Computed values

| Compound | Symmetry | Method | Longitudinal wave speed c_L in a polycrystal [km/s] | Shear sound speed (polycrystalline) [km/s] | Elastic Debye temperature θ_D [K] | measured |
|---|---|---|---|---|---|---|
| B8As3PSb4 | #119 | MACE-MPA-0 (machine-learned potential) | 6.120 | 3.141 | 417.9 | - |
| galena (PbS) | #225 | DFT (PBE) | 3.542 | 2.011 | 221.4 | longitudinal speed of sound = 3450 m/s (300 K, ultrasonic pulse-echo), transverse speed of sound = 1900 m/s (300 K, ultrasonic pulse-echo), Debye temperature = 229 K (rock salt, 300 K) |
| rock-salt CaTe | Fm-3m | LAK | 4.760 | 2.975 | 302.6 | - |
| Al6PN2As3 | #157 | DFT (PBE) | 6.735 | 3.768 | 477.2 | - |
| cubic SrZrO3 | Pm-3m | LDA+U | 7.502 | 4.248 | 586.9 | - |
| YLuV2O8 | #82 | DFT (PBE) | 6.212 | 3.192 | 466.2 | - |
| IrRh2Al3 | #164 | DFT (PBE) | 5.899 | 3.182 | 443.1 | - |
| GaIn2P2As | #8 | DFT (PBEsol) | 4.790 | 2.647 | 302.7 | - |